First-principles data

SrPdAu [Imma, #74] by DFT (r2SCAN) => magnetic moment 0.00 Bohr magnetons per atom